formula & space group & case & theory & remark & result \\
\hline
Ca3Mg4Y2 & - & (0001) thin film, slab thickness of about 10 Å, indexed in the ordered cell, Ca atoms nearest the surface replaced with Ba & LDA (VWN) & - & N(E) within ~0.2 eV of EF 1.244 states/eV per atom \\
Au2Zn3 & Fdd2, #43 & (100)-oriented surface, film 4.6 angstroms in thickness & AM05 & - & N(E) within ~0.2 eV of EF 0.363 states/eV per atom \\
MgCu2Zn4 & R-3m & (0001) surface, 12.4 Å film & HISS & - & N(E) within ~0.2 eV of EF 0.245 states/eV per atom \\
TaCo2NiSi5 & P3m1, #156 & (11-20)-oriented surface, film 5.7 angstroms in thickness & TASK & - & N(E) within ~0.2 eV of EF 0.464 states/eV per atom \\
TiNb2Mo4Al & R-3m, #166 & (10-10)-oriented surface, film 3.9 angstroms in thickness & r²SCAN & - & N(E) within ~0.2 eV of EF 1.040 states/eV per atom \\
NbCrN & P4/nmm & - & HISS & - & N(E) within ~0.2 eV of EF 0.293 states/eV per atom \\
Pd7CuP2 & I4/mmm, #139 & (100)-oriented surface, film 5.8 angstroms in thickness & GGA-PBEsol & doubtful & N(E) within ~0.2 eV of EF 0.401 states/eV per atom \\
WRh2 & I41/amd & (001) surface, 11.5 Å film & GGA-PBEsol & - & N(E) within ~0.2 eV of EF 0.880 states/eV per atom \\
Ga8Al3 & C2/m, #12 & (100)-oriented surface, film 4.3 angstroms in thickness & GGA-PBEsol & doubtful & N(E) within ~0.2 eV of EF 0.473 states/eV per atom \\
Ir2AuZn3 & P4/mmm, #123 & - & HSE & - & N(E) within ~0.2 eV of EF 0.197 states/eV per atom \\
Mo3Cr & P4/mmm, #123 & (110)-oriented surface, film 6.5 angstroms in thickness & LDA & doubtful & N(E) within ~0.2 eV of EF 0.960 states/eV per atom \\
NbMo5 & C2/m & - & HSE03 & - & N(E) within ~0.2 eV of EF 0.440 states/eV per atom \\
MgLa2Cu2 & P4/mbm, #127 & (101)-oriented surface, film 3.5 angstroms in thickness & HSE & - & N(E) within ~0.2 eV of EF 0.870 states/eV per atom \\
ScAlGe & P4/nmm & - & GGA-PBEsol & - & N(E) within ~0.2 eV of EF 0.525 states/eV per atom \\
Co4Ni & Immm, #71 & - & GAM & - & N(E) within ~0.2 eV of EF 1.107 states/eV per atom; spin polarization near EF -77.02 %; maximum spin magnetic moment on a single atom 1.808 μ_B \\
Sc2NO & C2/c, #15 & (001)-oriented surface, film 6.7 angstroms in thickness & r²SCAN & - & N(E) within ~0.2 eV of EF 0.315 states/eV per atom \\
Sc3HfPd4 & R-3m & (11-20) surface, 9.3 Å film & GGA-PBEsol & - & N(E) within ~0.2 eV of EF 0.781 states/eV per atom \\
NiGe (nickel germanide) & P6/mmm, #191 & (10-10)-oriented surface, film 10.0 angstroms in thickness & GGA-PBEsol & - & N(E) within ~0.2 eV of EF 0.682 states/eV per atom \\
NbO2 (niobium dioxide) & P21/c, #14 & (001)-oriented surface, film 7.6 angstroms in thickness & GGA-PBEsol & - & N(E) within ~0.2 eV of EF 0.390 states/eV per atom \\
1T-niobium ditelluride & P-3m1, #164 & freestanding sheet, 1-layer & HSE06+D3(BJ) & - & N(E) within ~0.2 eV of EF 0.613 states/eV per atom \\
Zr2PtGe2 & C2/m & - & r²SCAN & - & N(E) within ~0.2 eV of EF 0.416 states/eV per atom \\
Ti6CN2 & P42/mnm, #136 & (001)-oriented surface, film 4.6 angstroms in thickness & r2SCAN+D3(BJ)-ATM & - & N(E) within ~0.2 eV of EF 1.057 states/eV per atom \\
ZrTaIr2 & P4/mmm, #123 & (110)-oriented surface, film 10.5 angstroms in thickness & GGA-PBEsol & - & N(E) within ~0.2 eV of EF 1.086 states/eV per atom \\
MgScZr2 & Pmm2, #25 & (110)-oriented surface, film 10.3 angstroms in thickness & HSE & - & N(E) within ~0.2 eV of EF 0.918 states/eV per atom \\
Fe5Sb4 & I4/m & - & GGA-PBEsol & - & N(E) within ~0.2 eV of EF 0.847 states/eV per atom; spin polarization near EF -44.47 %; Hill-averaged shear modulus GH 35.52 GPa; Hill-averaged Young's modulus 94.68 GPa; C11 134.5 GPa; C12 98.47 GPa \\
NaFeH3 & P63/mmc, #194 & (11-20)-oriented surface, film 5.0 angstroms in thickness & GGA-PBEsol & - & N(E) within ~0.2 eV of EF 0.451 states/eV per atom; spin polarization near EF -66.14 %; maximum spin magnetic moment on a single atom 1.598 μ_B \\
Ag3InGa3 & P63/mmc, #194 & (0001)-oriented surface, film 11.9 angstroms in thickness & SG4 & doubtful & N(E) within ~0.2 eV of EF 0.463 states/eV per atom \\
TiSTe & R-3m & - & r2SCAN+D3(BJ) & - & N(E) within ~0.2 eV of EF 0.366 states/eV per atom \\
Hf4InC2Sb & P-6m2, #187 & (11-20)-oriented surface, film 5.0 angstroms in thickness & LDA & - & N(E) within ~0.2 eV of EF 0.587 states/eV per atom \\
V4Ru4Ni5 & I4/m, #87 & (100)-oriented surface, film 4.6 angstroms in thickness & GGA-PBEsol & - & N(E) within ~0.2 eV of EF 1.024 states/eV per atom \\
Mg5AgIn4 & P4/mmm, #123 & (110)-oriented surface, film 9.2 angstroms in thickness & LDA & - & N(E) within ~0.2 eV of EF 0.430 states/eV per atom \\
TaAsTe & Immm & (001) surface, 12.9 Å film & HSE & doubtful & N(E) within ~0.2 eV of EF 0.473 states/eV per atom \\